Calculated properties

formula & space group & case & method & remark & highest Γ-point phonon frequency [cm-1] & observed \\
\hline
tetragonal YCo$_2$Ge$_2$ & I4/mmm & (001) biaxial strain, ε$_∥$ = +3%, ε$_⊥$ = 0 & MACE-MPA-0 (machine-learned potential) & without LO-TO splitting & 252 & - \\
In2Al2PAs3 & P3m1 & +1.2% biaxial strain in the (10-10) plane & DFT-PBEsol & without LO-TO splitting & 409 & - \\
PdPtIn2 & Fm-3m & - & HSE12s & without LO-TO splitting & 147 & - \\
β-GaS & P63/mmc & +3.38% shear strain between [1-100] and [11-20] & r2SCAN+D3(BJ) & without LO-TO splitting & 367 & unstrained GaS (β, P63/mmc): highest zone-centre phonon 359.9 cm⁻¹ (298 K, A1g mode, Raman) \\
tetragonal Sc$_2$PN & P4/mmm & at 3 GPa & HSE12 & without LO-TO splitting & 469 & - \\
CsRbTl2Hg2S4 & P2 & +1% biaxial strain in the (001) plane, other dimensions held & DFT-r2SCAN & without LO-TO splitting & 354 & - \\
Mn2B & I4/mcm & - & BLYP & without LO-TO splitting & 573 & - \\
tetragonal Pd$_3$Cu & I4/mmm & - & DFT-PBEsol & without LO-TO splitting & 234 & - \\
orthorhombic Rh$_2$CdHg$_3$ & Cmmm & +1.5% [010] uniaxial strain & DFT-PBEsol & without LO-TO splitting & 167 & - \\
Mg2STe & I-42d & at 2 GPa & DFT-r2SCAN & without LO-TO splitting & 357 & - \\
hexagonal CaAg$_2$Sn$_3$ & P6/mmm & constrained to the BaAg$_2$Sn$_3$ lattice & MACE-MPA-0 (machine-learned potential) & without LO-TO splitting & 124 & - \\
trigonal BaSr$_2$ZrSn$_2$O$_9$ & P3m1 & - & DFT-r2SCAN & without LO-TO splitting & 819 & - \\
trigonal AgGaTe$_2$ (silver gallium ditelluride) & P3m1 & constrained to the InGaTe$_2$ lattice & rVV10 & without LO-TO splitting & 201 & - \\
tetragonal HfPt$_2$Au & I4/mmm & +0.5% biaxial strain parallel to (001) & DFT-PBEsol & without LO-TO splitting & 150 & - \\
cubic VRu$_2$Hg & Fm$\bar{3}$m & at 10 GPa & DFT-HSE06 & without LO-TO splitting & 222 & - \\
tetragonal LaAgOSe & P4/nmm & +2% [001] uniaxial strain & PBEsol+D3 & without LO-TO splitting & 452 & - \\
orthorhombic MgB$_2$C$_2$ & Pnnm & at 5 GPa & DFT-PBEsol & without LO-TO splitting & 1180 & - \\
cubic LaNbAl$_4$ & F$\bar{4}$3m & constrained to the ScNbAl$_4$ lattice & DFT-PBEsol & without LO-TO splitting & 520 & - \\
orthorhombic Ga$_5$Al$_3$Sb$_4$As$_4$ & Amm2 & +1.5% [100] uniaxial strain & DFT-PBEsol & without LO-TO splitting & 337 & - \\
orthorhombic GaAl$_2$BSb$_4$ & Pmm2 & - & BEEF-vdW & without LO-TO splitting & 486 & - \\
NaMgAsO4 & I-4 & - & SevenNet-0 (machine-learned potential) & without LO-TO splitting & 803 & - \\
tetragonal WGe$_2$ (tungsten digermanide) & I4/mmm & - & DFT-r2SCAN & without LO-TO splitting & 271 & - \\
AlB2-type NbB2 & P6/mmm & -1.6% biaxial strain in the (10-10) plane & PBEsol+SOC & without LO-TO splitting & 859 & - \\
cubic LiTiPtGa & F$\bar{4}$3m & - & DFT-PBEsol & without LO-TO splitting & 421 & - \\
trigonal BaMgAg$_2$Al$_2$ & P$\bar{3}$m1 & - & DFT-HSE06 & without LO-TO splitting & 259 & - \\
orthorhombic La$_2$Ni$_8$AlSi & Immm & - & DFT-r2SCAN & without LO-TO splitting & 361 & - \\
tetragonal NbAu$_4$ & I4/m & - & PET-OMat-S (machine-learned potential) & without LO-TO splitting & 150 & - \\
K2NiF4-type Ba$_2$ZrO$_4$ & - & - & DFT-PBEsol & without LO-TO splitting & 531 & - \\
tetragonal YPt$_3$Ge & P4mm & - & DFT-HSE06 & without LO-TO splitting & 300 & - \\
tetragonal AgYSn$_2$ & P4/mmm & constrained to the MgYSn$_2$ lattice & DFT-HSE06 & without LO-TO splitting & 177 & - \\
monoclinic InCl$_2$Br & C2/m & - & rVV10 & without LO-TO splitting & 263 & - \\
trigonal InAl$_3$Sb$_2$P$_2$ & P3m1 & +1% [1$\bar{1}$00] uniaxial strain & DFT-r2SCAN & without LO-TO splitting & 435 & - \\